H-terminated Si(001)-(2×1), reaction Si2H6(g) + H* → SiH3* + SiH4(g) (exchange with a surface group; the molecule's Si atom gives one of its own H atoms to the leaving group, and takes the surface's) at a surface Si atom, surface supercell of 2.36 nm² / ωB97M-V//r2SCAN+rVV10 (remark: not checked against measurements) / adsorption energy before reaction (negative if bound) -0.49 eV / overall reaction energy, from separated reactants to separated products -0.33 eV / ΔE$_{rxn}$ from the separated reactants to the adsorbed products, prior to desorption -0.53 eV / energy of desorption of the gaseous product 0.20 eV
α-cristobalite SiO$_2$(101) terminated by 4.9 non-geminal single silanol groups per nm², reaction O-Si(SiCl3)Cl2* + H2O → O-Si(SiCl3)Cl(OH)* + HCl (co-reactant's ligand exchange; following O-H* + Si2Cl6 → O-Si(SiCl3)Cl2* + HCl; the grafted Si is bonded to one O of the surface; SiCl3 = trichlorosilyl), surface supercell of 1.63 nm² / HSE06-D3(BJ)//r2SCAN+rVV10 (remark: not checked against measurements) / adsorption energy before reaction (negative if bound) -0.59 eV / overall reaction energy, from separated reactants to separated products -0.22 eV / ΔE$_{rxn}$ from the separated reactants to the adsorbed products, prior to desorption -0.63 eV / energy of desorption of the gaseous product 0.42 eV